compound & space group & system & method & remark & change in the relaxed work of separation per Ir atom (its segregation energy from the crystal to the new surface, negative if it embrittles) [eV] & relative change in the relaxed work of separation (from the pure crystal's) [%] \\
\hline
cubic copper & Fm$\bar{3}$m & decohesion at a (100) layer of iridium atoms substituting for copper, Ir areal density 3.92 nm⁻², i.e. 1 per 4 in-plane primitive cells, uncharged cell, interlayer spacing 1.79 Å at the cut & DFT (r2SCAN) & this method missed its lab check & 0.61 & 10.9 \\